First-principles data

## fluorinated monoclinic ZrO2(-111), with 18.0 F per nm², top Zr atom (originally bonded to 6 F; already out on the surface, 6.4 Å from its lattice site) carrying 4 CH3 (the surface has 4 F fewer), in a rebuilt form of the surface, 1.33 nm² cell
r2SCAN+rVV10 results
remark: the surface has many rebuilt forms, and lower ones may exist; the surface is metastable, as it has a lower form
Bader charge of the Zr atom: 2.27 e
total Bader charge of the ligands: -1.93 e
outward displacement of the Zr atom: -0.03 Å
length of the Zr atom's shortest bond to the surface: 2.18 Å
number of the Zr atom's remaining bonds to the surface: 1